PBEsol gives the (11-20) surface of CeTiS2 (R-3m) (5.6 Å film) a work function of 2.78 eV.
PBEsol predicts that a slab cut parallel to the (100) plane of IrO2 (around 9 angstroms thick, outermost oxygen swapped out for selenium) has a work function of 4.99 eV.
PBE gives the (110) surface of Nb2Cr2CN (P4mm) (6.4 Å film) (remark: doubtful) a work function of 3.76 eV.
LDA gives a sheet of 3R-NbS2 (R3m) (2 layers) a work function of 6.33 eV.
LDA predicts that the ZrTiSi4 (110) surface (F222) (4.3 Å thick) (remark: doubtful) has a work function of 3.91 eV.
PBE predicts that the FeB-type HfSi (001) surface (Pnma) (7.9 Å thick) has a work function of 4.03 eV.
PBE predicts that a slab cut parallel to the (110) plane of AlAs (around 10 angstroms thick, outermost arsenic swapped out for nitrogen) has a work function of 4.70 eV.
LDA predicts that the (010) surface of Ta2NbN3 (Ima2) (4.5 Å film) has a work function of 4.63 eV.